We ran rev-vdW-DF2 on H transfer to the surface (Si2H6* → SiH3SiH2* + H*) on the Si-terminated Mo3Si(110) slab with a preadsorbed Br layer of 7.4 atoms nm⁻² (slab cell with a surface area of 1.35 nm²) (remark: not checked against measurements; the layer rearranges into a higher form than its reference, and a lower one may exist; an adsorbed state may be short-lived) and found that its ΔE_r (each adsorbed species calculated separately) is 0.18 eV.